| Crystal | Symmetry | System | experimental value | Theory | Remark | Result |
|---|---|---|---|---|---|---|
| orthorhombic PbCl2 | - | (010) slab, 4.5 Å thick film | - | WC | - | VBM depth below vacuum 7.3 eV |
| Y2O3 | R-3c | - | Y2O3 (C-type, Ia-3): formation enthalpy -1905 kJ/mol | DFT-LDA | - | enthalpy of formation -3.9 eV atom⁻¹ |
| YGaO3 | C2/m | (001) slab, 18.1 Å thick film | - | GGA-PBE | doubtful: it includes the strain energy of another functional's geometry | E_surf 1.3 J/m^2 |
| O1-CoO2 | - | 2D slab, number of layers: 2 | - | DFT-LDA | - | work function 8.0 eV |